With r2SCAN, we obtain for Co3Ni (Pm-3m) a V/N of 10.7 Å³ per atom.
With r2SCAN, we obtain for rhombohedral CsOsF6 (R-3m) (+2.4% shear strain between [1-100] and [11-20]) a net magnetic moment μ of 0.38 Bohr magnetons per atom.